Mg5NiAu4 in P4/mmm / r²SCAN / average Bader volume of Mg: 5.6 Å^3 / average Bader volume of Ni: 23.5 Å^3 / average Bader volume of Au: 29.0 Å^3